ZrW2MoN2 (110) surface (space group P4mm), 8.5 Å film
functional: HSE12+SOC
work function: 3.88 eV

Nb5Te (010) surface (space group Cmmm), 6.9 Å film
functional: TASK
computed band gap: 0.00 eV